DFT results

RbMgScCl6 (P-31c, no. 163) (evaluated at temperature T = 300 K) was studied in r2SCAN+rVV10, where its median speed (heat carriers along the worst direction) equals 1.1 km/s and its median lifetime (heat carriers along the worst direction) equals 3.5 ps.

GaSiPS (P3m1, no. 156) (evaluated at temperature T = 300 K) was studied in r2SCAN+rVV10, where its median speed (heat carriers along the worst direction) equals 1.4 km/s and its median lifetime (heat carriers along the worst direction) equals 86 ps.

Pr2Te4O11 (C2/c, no. 15) (evaluated at temperature T = 600 K) was studied in r²SCAN, where its median speed (heat carriers along the worst direction) equals 1.4 km/s and its median lifetime (heat carriers along the worst direction) equals 5.8 ps.

Sr2BiGaS5 (Cmc21, no. 36) (evaluated at temperature T = 300 K) was studied in r2SCAN+rVV10, where its median speed (heat carriers along the best direction) equals 1.5 km/s and its median lifetime (heat carriers along the best direction) equals 7.1 ps.

O3-type sodium chromium oxide (evaluated at temperature T = 600 K) was studied in r2SCAN+U, where its median speed (heat carriers along the worst direction) equals 2.9 km/s and its median lifetime (heat carriers along the worst direction) equals 4.5 ps.

Within r2SCAN+rVV10, trigonal tellurium (P3121, no. 152) (evaluated at temperature T = 300 K) is found to have a median speed (heat carriers along the best direction) of 1.4 km/s and a median lifetime (heat carriers along the best direction) of 17 ps.

Within r²SCAN, AgSi2BO6 (C2/c, no. 15) (evaluated at temperature T = 600 K) is found to have a median speed (heat carriers along the worst direction) of 1.8 km/s and a median lifetime (heat carriers along the worst direction) of 0.41 ps.

cadmium phosphorus triselenide (Cd2P2Se6) (R-3, no. 148) (evaluated at temperature T = 300 K) was studied in r2SCAN+rVV10, where its median speed (heat carriers along the best direction) equals 1.7 km/s and its median lifetime (heat carriers along the best direction) equals 9.1 ps.

Within r²SCAN, BaBPO5 (P3221) (at 300 K) is found to have a median speed (heat carriers along the best direction) of 2.6 km/s and a median lifetime (heat carriers along the best direction) of 1.8 ps.

Within r2SCAN+U, FeP3O11 (C2/c, no. 15) (evaluated at temperature T = 600 K) is found to have a median speed (heat carriers along the best direction) of 2.4 km/s and a median lifetime (heat carriers along the best direction) of 3.4 ps.

Within r2SCAN+rVV10, In2Se5 (Cc, no. 9) (evaluated at temperature T = 300 K) is found to have a median speed (heat carriers along the best direction) of 1.0 km/s and a median lifetime (heat carriers along the best direction) of 7.8 ps.

TlSbO2 (C2/c, no. 15) (evaluated at temperature T = 300 K) was studied in r2SCAN+rVV10, where its median speed (heat carriers along the worst direction) equals 0.97 km/s and its median lifetime (heat carriers along the worst direction) equals 17 ps.

Within r²SCAN, SrCu2O3 (Cmmm, no. 65) (evaluated at temperature T = 600 K) is found to have a median speed (heat carriers along the worst direction) of 1.9 km/s and a median lifetime (heat carriers along the worst direction) of 3.1 ps.

scandium monosilicate (Sc2SiO5) (I41/amd, no. 141) (evaluated at temperature T = 300 K) was studied in r²SCAN, where its median speed (heat carriers along the worst direction) equals 3.2 km/s and its median lifetime (heat carriers along the worst direction) equals 7.8 ps.

CaMn8S16 (P-3m1, no. 164) (evaluated at temperature T = 300 K) was studied in r2SCAN+rVV10, where its median speed (heat carriers along the best direction) equals 2.5 km/s and its median lifetime (heat carriers along the best direction) equals 9.5 ps.

Sc4SeS5 (C2/m, no. 12) (evaluated at temperature T = 600 K) was studied in r²SCAN, where its median speed (heat carriers along the worst direction) equals 1.7 km/s and its median lifetime (heat carriers along the worst direction) equals 8.5 ps.

Within r²SCAN, Mg2Pt3O8 (C2/m, no. 12) (evaluated at temperature T = 600 K) is found to have a median speed (heat carriers along the best direction) of 2.6 km/s and a median lifetime (heat carriers along the best direction) of 14 ps.

Within r²SCAN, Ca3Cu2Zn2As4 (P-3m1, no. 164) (evaluated at temperature T = 300 K) is found to have a median speed (heat carriers along the best direction) of 1.9 km/s and a median lifetime (heat carriers along the best direction) of 8.6 ps.

Within r2SCAN+U, MnInMoF6 (P-31c) (at 300 K) is found to have a median speed (heat carriers along the best direction) of 1.2 km/s and a median lifetime (heat carriers along the best direction) of 1.1 ps.

rhombohedral tungsten(IV) sulfide (evaluated at temperature T = 600 K) was studied in r2SCAN+rVV10, where its median speed (heat carriers along the worst direction) equals 1.1 km/s and its median lifetime (heat carriers along the worst direction) equals 41 ps.

ditantalum pentoxide (Ta2O5) (Cmcm, no. 63) (evaluated at temperature T = 600 K) was studied in r²SCAN, where its median speed (heat carriers along the worst direction) equals 1.9 km/s and its median lifetime (heat carriers along the worst direction) equals 5.6 ps.

LiHgPO4 (P-421m) (at 300 K) was studied in r2SCAN+rVV10, where its median speed (heat carriers along the best direction) equals 2.1 km/s and its median lifetime (heat carriers along the best direction) equals 7.6 ps.

NiP2S6 (C2, no. 5) (evaluated at temperature T = 600 K) was studied in r2SCAN+rVV10, where its median speed (heat carriers along the worst direction) equals 1.8 km/s and its median lifetime (heat carriers along the worst direction) equals 19 ps.

Within r²SCAN, LaCrS3 (Pnma) (at 600 K) is found to have a median speed (heat carriers along the worst direction) of 2.0 km/s and a median lifetime (heat carriers along the worst direction) of 6.9 ps.

Within r2SCAN+rVV10, RbAlSe2 (Fddd, no. 70) (evaluated at temperature T = 300 K) is found to have a median speed (heat carriers along the best direction) of 2.1 km/s and a median lifetime (heat carriers along the best direction) of 1.9 ps.

o-trizirconium tetranitride (evaluated at temperature T = 300 K) was studied in r²SCAN, where its median speed (heat carriers along the best direction) equals 2.4 km/s and its median lifetime (heat carriers along the best direction) equals 3.2 ps.

magnesium gallium sulfide (MgGa2S4) (R-3m, no. 166) (evaluated at temperature T = 300 K) was studied in r2SCAN+rVV10, where its median speed (heat carriers along the worst direction) equals 2.0 km/s and its median lifetime (heat carriers along the worst direction) equals 200 ps.

K3AuSn4 (Pmmn, no. 59) (evaluated at temperature T = 300 K) was studied in r²SCAN, where its median speed (heat carriers along the worst direction) equals 0.99 km/s and its median lifetime (heat carriers along the worst direction) equals 15 ps.

Sr2AlSbTe5 (Cmc21, no. 36) (evaluated at temperature T = 300 K) was studied in r2SCAN+rVV10, where its median speed (heat carriers along the best direction) equals 1.1 km/s and its median lifetime (heat carriers along the best direction) equals 6.1 ps.

Within r2SCAN+U, KZnCrF6 (P-31c, no. 163) (evaluated at temperature T = 300 K) is found to have a median speed (heat carriers along the worst direction) of 1.3 km/s and a median lifetime (heat carriers along the worst direction) of 5.7 ps.

HgIn4As4Se (R3m, no. 160) (evaluated at temperature T = 600 K) was studied in r2SCAN+rVV10, where its median speed (heat carriers along the worst direction) equals 1.6 km/s and its median lifetime (heat carriers along the worst direction) equals 6.8 ps.

YScOSe2 (P4/nmm, no. 129) (evaluated at temperature T = 300 K) was studied in r²SCAN, where its median speed (heat carriers along the worst direction) equals 1.9 km/s and its median lifetime (heat carriers along the worst direction) equals 17 ps.